| crystal | system | functional | remark | result |
|---|---|---|---|---|
| zinc oxide (ZnO) | arsenic atom occupying an oxygen lattice site (As$_{\mathrm{O}}$), charge +1, spin 1, about C1 symmetry, nucleus: Zn with 3 O at 1.92 Å and 1 As at 2.47 Å, 2.47 Å from the atom with the most spin | DD-PBE0 on HSE06 geometries | the isotropic part lacks core polarization | isotropic ⁶⁷Zn hyperfine coupling a -4.73 MHz; axial ⁶⁷Zn hyperfine coupling b (A∥ = a + 2b) 5.44 MHz |
| reaction AuF$_{2}$(g) + e⁻ → AuF⁻(g) + F(g) | - | B2GP-PLYP-D3(BJ)//ωB97X-D3(BJ) | not checked against measurements; includes a large, rough spin-orbit shift; an electronic state is unsure | thermochemical threshold energy at 0 K 0.72 eV |
| Zn(C$_{2}$H$_{5}$) on the (0001) surface of ruthenium precovered with 11.8 oxygen atoms per nm² | 1.02 nm² cell | RPBE//rev-vdW-DF2 | the same calculation in rev-vdW-DF2 missed its lab check on clean surfaces | formation energy (against Zn(s), CH4(g) and H2(g)) 1.42 eV; change in adsorption energy from the clean surface (positive if weaker) 0.40 eV |
| gas-phase dissociative ionization e⁻ + NEtMe2 → (CH3)2NCHCH3 + H⁺ + 2 e⁻ | parent molecule: ethyldimethylamine | PBE0-D3(BJ)//ωB97X-D3(BJ) | - | thermochemical threshold energy at 0 K 17.31 eV |
| bare W(110) | reaction HfI4 → HfI3* + I* at a full inhibitor layer of acetylacetone (enol) (bound by Hacac → C5H7O2* + ½ H2; 2.7 per nm²), less one molecule per cell,, 1.48 nm² cell | optB88-vdW//r²SCAN+rVV10 | not checked against measurements | transition-state energy (relative to the separated reactants) -2.49 eV; activation barrier (from the adsorbed state) 0.55 eV; shift of the transition-state energy by the inhibitor (inhibited less uninhibited surface, each at its best site) 1.98 eV; reaction energy (from the separated reactants to the adsorbed products) -2.61 eV |
| amorphous InGaZnO4 of low density (5.53 g/cm³) | O atom (bonded to 3 In; 2.90 Å from the defect) at interstitial H (charge -1; as H on metal; nearest metals In at 1.9 Å, In at 2.3 Å, Ga at 3.2 Å, In at 3.2 Å and In at 3.3 Å) | LAK on r²SCAN geometries | such values missed their lab check; a learned potential made the glass; usually not the lowest form at this charge | quadrupole coupling C_Q of ¹⁷O 4.87 MHz |
| amorphous SiO$_{2}$ surface bearing 4.1 OH per square nanometre | etch step (*O)SiF3 + H2O(g) → *OH + SiF3(OH)(g) (H2O breaking the last Si-O back bond; once the site has reacted with 2 HF), at a site where one Si atom starts bonded to F at 1.57, F at 1.57, F at 1.57, O at 1.59 Å, 1.45 nm² cell | r²SCAN+rVV10 | not checked against measurements; one patch of a glass that a learned potential made; one site of one small amorphous model; the surface is metastable, as it has a lower form | adsorption energy before reaction (negative if bound) -0.86 eV; reaction energy (from the separated reactants to the separated products) 0.29 eV; reaction energy (from the separated reactants to the separated products, at the best site found) 0.24 eV; reaction energy (from the separated reactants to the adsorbed products, before desorption) -0.39 eV; desorption energy of the gaseous product 0.68 eV |
| an isolated pair of neutral Br and Te atoms | lowest electronic state found, relative to the separate atoms | scalar-relativistic PBE0 | not checked against measurements | interaction energy (0.7 Å apart) 908.9 eV; interaction energy (0.8 Å apart) 553.0 eV; interaction energy (0.9 Å apart) 342.2 eV; interaction energy (1 Å apart) 219.4 eV; interaction energy (1.1 Å apart) 145.0 eV; interaction energy (1.2 Å apart) 97.53 eV |
| gas-phase dissociative electron attachment e⁻ + SiHMeCl2 → SiHCl2 + CH3⁻ | - | PBE0-D3(BJ)//ωB97X-D3(BJ) | not checked against measurements | thermochemical threshold energy at 0 K 3.89 eV |
| beta-silicon nitride | phosphorus atom occupying a nitrogen lattice site (P$_{\mathrm{N}}$), charge -1, spin 1/2, on the N site with 3 Si at a mean 1.74 Å, about C1 symmetry, nucleus: Si with 3 N at 1.75 to 1.76 Å, 1 P at 2.18 Å and 1 Si at 2.45 Å, with the most spin | DFT-HSE06 | this charge is never the stable one; the isotropic part lacks core polarization | principal ²⁹Si hyperfine value (smallest in size) -238 MHz; principal ²⁹Si hyperfine value (middle in size) -239 MHz; principal ²⁹Si hyperfine value (largest in size) -341 MHz |
| Re on Pt's site in free-standing monolayer 1T-PtSe2 | - | dielectric-dependent range-separated hybrid r²SCAN | - | most stable charge with Fermi level in mid gap 0.00 e; highest stable charge 1 e; lowest stable charge -1 e |
| gas-phase reaction TaCl5(PH3) → TaCl5 + PH3 | - | CCSD(T)//PBE0-D3(BJ) | not checked against measurements | bond dissociation enthalpy at 298 K 61.2 kJ/mol |